DFT results

amorphous SiO2 with an areal fluorine density of 4.1 atoms/nm², etch step (*O)2SiF2 + H2O(g) → (*O)SiF2(OH) + *OH (H2O breaking the Si-O back bond), at the Si that starts bonded to F at 1.56, F at 1.58, O at 1.60 and O at 1.61 Å, whose 1.61 Å bond breaks, 1.45 nm² cell by r2SCAN+rVV10 (remark: this method missed its lab check on barriers; one patch of a glass that a learned potential made; one site of one small amorphous model; the surface is metastable, as it has a lower form) → activation barrier (from the adsorbed state) 1.18 eV, transition-state energy (relative to the separated reactants) 0.81 eV, reverse barrier 0.90 eV, overall barrier (largest rise from any state to a later one) 1.18 eV
otherwise H-covered Si(001)-2×1, reaction SiH3* → SiH* + H2(g) (elimination from an adsorbed fragment; the group's H leaves with one of its own H atoms) at the two atoms of one dimer (Si-SiH3 and Si-H), 2.36 nm² cell by ωB97M-V//r2SCAN+rVV10 with a CCSD(T) cluster correction (remark: not checked against measurements) → activation barrier 2.19 eV, reverse barrier (from the adsorbed products) 0.07 eV, overall barrier (largest rise from any state to a later one, desorption included) 2.29 eV